Within DFT-LDA, MgHf<sub>3</sub>N<sub>4</sub> (Pm-3m) (applied [001]–[110] shear of +3.6%) is found to have a density of states within about 0.2 eV of the Fermi level of 0.147 states/eV per atom, an energy relative to the unstrained cell of 7.694 meV/atom and a shear stress of 6.362 GPa.